r2SCAN+rVV10 predicts that (SiO2)0.734(Al2O3)0.203(B2O3)0.063 glass (remark: a learned potential made the glass) has an isochoric specific heat capacity from harmonic phonons at 500 K of 1.00 kJ/(kg K) and an isochoric specific heat capacity from harmonic phonons at 600 K of 1.07 kJ/(kg K).

r2SCAN+rVV10 gives amorphous Si85Sr15 oxynitride with 52% N (remark: a learned potential made the glass) an isochoric specific heat capacity from harmonic phonons at 500 K of 0.826 kJ/(kg K) and an isochoric specific heat capacity from harmonic phonons at 600 K of 0.880 kJ/(kg K).

r2SCAN+rVV10 gives As7Se24S69 glass (at.%) (remark: a learned potential made the glass) an isochoric specific heat capacity from harmonic phonons at 500 K of 0.516 kJ/(kg K) and an isochoric specific heat capacity from harmonic phonons at 600 K of 0.523 kJ/(kg K).

r2SCAN+rVV10 gives C48H27Si25 glass (mass density 2.115 g cm⁻³) (remark: a learned potential made the glass) an isochoric specific heat capacity from harmonic phonons at 500 K of 1.26 kJ/(kg K) and an isochoric specific heat capacity from harmonic phonons at 600 K of 1.38 kJ/(kg K).

r2SCAN+rVV10 predicts that Si46Se54 glass (at.%) (remark: a learned potential made the glass) has an isochoric specific heat capacity from harmonic phonons at 500 K of 0.426 kJ/(kg K) and an isochoric specific heat capacity from harmonic phonons at 600 K of 0.433 kJ/(kg K).

r2SCAN+rVV10 predicts that (ZnO)0.75(HfO2)0.25 glass (remark: a learned potential made the glass) has an isochoric specific heat capacity from harmonic phonons at 500 K of 0.451 kJ/(kg K) and an isochoric specific heat capacity from harmonic phonons at 600 K of 0.463 kJ/(kg K).

r²SCAN gives W36Si14N50 glass (at.%) (remark: a learned potential made the glass) an isochoric specific heat capacity from harmonic phonons at 100 K of 0.104 kJ/(kg K), an isochoric specific heat capacity from harmonic phonons at 150 K of 0.149 kJ/(kg K), an isochoric specific heat capacity from harmonic phonons at 200 K of 0.186 kJ/(kg K), an isochoric specific heat capacity from harmonic phonons at 250 K of 0.214 kJ/(kg K), an isochoric specific heat capacity from harmonic phonons at 300 K of 0.236 kJ/(kg K) and an isochoric specific heat capacity from harmonic phonons at 400 K of 0.265 kJ/(kg K).

r²SCAN gives non-crystalline Fe62Cr20B18 (at.%) (remark: a learned potential made the glass) an isochoric specific heat capacity from harmonic phonons at 500 K of 0.503 kJ/(kg K) and an isochoric specific heat capacity from harmonic phonons at 600 K of 0.511 kJ/(kg K).

r2SCAN+rVV10 predicts that (HfO2)0.63(La2O3)0.267(Ta2O5)0.103 glass (remark: a learned potential made the glass) has an isochoric specific heat capacity from harmonic phonons at 100 K of 0.135 kJ/(kg K), an isochoric specific heat capacity from harmonic phonons at 150 K of 0.194 kJ/(kg K), an isochoric specific heat capacity from harmonic phonons at 200 K of 0.237 kJ/(kg K), an isochoric specific heat capacity from harmonic phonons at 250 K of 0.269 kJ/(kg K), an isochoric specific heat capacity from harmonic phonons at 300 K of 0.292 kJ/(kg K) and an isochoric specific heat capacity from harmonic phonons at 400 K of 0.321 kJ/(kg K).

r2SCAN+rVV10 predicts that (HfO2)0.649(Sc2O3)0.155(Al2O3)0.128(La2O3)0.068 glass (remark: a learned potential made the glass) has an isochoric specific heat capacity from harmonic phonons at 500 K of 0.424 kJ/(kg K) and an isochoric specific heat capacity from harmonic phonons at 600 K of 0.439 kJ/(kg K).

r2SCAN+rVV10 gives (Al2O3)0.429(MgO)0.471(SiO2)0.1 glass (remark: a learned potential made the glass) an isochoric specific heat capacity from harmonic phonons at 100 K of 0.246 kJ/(kg K), an isochoric specific heat capacity from harmonic phonons at 150 K of 0.429 kJ/(kg K), an isochoric specific heat capacity from harmonic phonons at 200 K of 0.586 kJ/(kg K), an isochoric specific heat capacity from harmonic phonons at 250 K of 0.714 kJ/(kg K), an isochoric specific heat capacity from harmonic phonons at 300 K of 0.814 kJ/(kg K) and an isochoric specific heat capacity from harmonic phonons at 400 K of 0.950 kJ/(kg K).

r2SCAN+rVV10 gives amorphous Al60B40 oxide (remark: a learned potential made the glass) an isochoric specific heat capacity from harmonic phonons at 500 K of 1.09 kJ/(kg K) and an isochoric specific heat capacity from harmonic phonons at 600 K of 1.16 kJ/(kg K).